DFT results

According to HSE06 on r2SCAN geometries, an In atom (neighbours O at 2.14, 2.16, 2.18, 2.19, 2.23 and 2.27 Å; nearest metal Zn at 3.08 Å; 6.01 Å from the defect) at an O vacancy (charge +1; the missing O was bonded to 2 In, 1 Ga and 1 Zn; nearest metals Zn at 2.2 Å, In at 2.3 Å, In at 2.3 Å, Ga at 2.5 Å and Zn at 3.3 Å) in amorphous InGaZnO4 (remark: a learned potential made the glass; the structure isn't a minimum in HSE06; it may ionize in a larger cell; this form is never the stable one in HSE06) has a local s spin magnetization inside the PAW sphere of 0.002 electrons, a p-electron spin moment of the atom within its PAW sphere of 0.001 electrons and a d spin density integrated over the atom's PAW sphere of 0.000 electrons.